First-principles data

| Crystal | Symmetry | Case | Method | Result |
|---|---|---|---|---|
| orthorhombic lanthanum tantalate | - | temperature: 1200 | PET-MAD corrected by r²SCAN | mean linear thermal expansion coefficient from 300 to 1200 K by molecular dynamics with a DFT-corrected potential 8.1 ppm/°C; magnitude of the mean CLTE, 300 K to 1200 K 8.1 ppm/°C |
| AlPO4 | P31 | temperature: 1200 | PET-MAD corrected by r²SCAN | mean linear thermal expansion coefficient from 300 to 1200 K by molecular dynamics with a DFT-corrected potential -4.0 ppm/°C; α_max − α_min among the a, b and c axes (300 K to 1200 K, MD, DFT-corrected potential) 2.0 ppm/°C; magnitude of the mean CLTE, 300 K to 1200 K 4.0 ppm/°C |
| Sm2AcV3O12 | I41/amd | temperature: 1200 | PET-OMat corrected by r²SCAN, by classical dynamics | mean linear thermal expansion coefficient from 300 to 1200 K by molecular dynamics with a DFT-corrected potential 6.1 ppm/°C |
| rhombohedral NeSi3O6 | R-3m | temperature: 1200 | PET-MAD corrected by r²SCAN | mean linear thermal expansion coefficient from 300 to 1200 K by molecular dynamics with a DFT-corrected potential 2.5 ppm/°C; α_max − α_min among the a, b and c axes (300 K to 1200 K, MD, DFT-corrected potential) 0.9 ppm/°C; magnitude of the mean CLTE, 300 K to 1200 K 2.5 ppm/°C |